Computed values

r²SCAN predicts that NKN (Pm) (biaxially strained by -2.25% in the (001) plane) has a strain energy of 8.352 meV atom⁻¹ and an average in-plane stress (tensile positive) of -4.492 GPa.
GFN1-xTB (tight binding) predicts that Pb5SnTe6 (C2/m) (+2.25% equibiaxial strain in (100), other strain components zero) has a strain energy of 18.42 meV atom⁻¹ and an average in-plane stress (tensile positive) of 4.308 GPa.
PET-OMat-S (machine-learned potential) gives FeMn3B2 (Fmm2) (biaxially strained by +1% in the (001) plane) a strain energy of 1.976 meV atom⁻¹ and an average in-plane stress (tensile positive) of 3.577 GPa.
PET-OMAD-S (machine-learned potential) gives MgIr2Ga (P4/mmm) (-0.75% biaxial strain in the (100) plane) a strain energy of 1.836 meV atom⁻¹ and an average in-plane stress (tensile positive) of -2.849 GPa.
HSE06 predicts that Sn3Si7 (I-4m2) (-3% uniaxial strain parallel to [110]) has a strain energy of 6.463 meV atom⁻¹ and an axial stress under uniaxial loading (tensile positive) of -2.791 GPa.
PBEsol predicts that chalcopyrite magnesium silicon arsenide (biaxially strained by +1.6% in the (100) plane) has a strain energy of 3.114 meV atom⁻¹ and an average in-plane stress (tensile positive) of 1.335 GPa.
OFR2 gives NaCl-type calcium monotelluride (biaxially strained by +1.5% in the (110) plane) a strain energy of 3.205 meV atom⁻¹ and an average in-plane stress (tensile positive) of 1.211 GPa.
PBEsol predicts that wurtzite CdSe (P63mc) (+1% uniaxial strain along [1-100]) has a strain energy of 0.343 meV atom⁻¹ and an axial stress under uniaxial loading (tensile positive) of 0.436 GPa.
MACE-MPA-0 (machine-learned potential) gives Pb2Sn2SeTe3 (R3m) (biaxially strained by -1% in the (0001) plane) a strain energy of 1.060 meV atom⁻¹ and an average in-plane stress (tensile positive) of -0.518 GPa.
N12 predicts that Zn4SSeTe2 (Cm) (+3% uniaxial strain along [010], other dimensions held) has a strain energy of 5.536 meV atom⁻¹ and an axial stress under uniaxial loading (tensile positive) of 2.656 GPa.
PET-OMAD-S (machine-learned potential) predicts that Ga2AlNP2 (I-4m2) (biaxially strained by -3.6% in the (001) plane) has a strain energy of 20.34 meV atom⁻¹ and an average in-plane stress (tensile positive) of -5.595 GPa.
HSEsol+SOC predicts that Pb4SnSe2Te3 (R3m) (biaxially strained by -4.5% in the (0001) plane) has a strain energy of 29.09 meV atom⁻¹ and an average in-plane stress (tensile positive) of -3.647 GPa.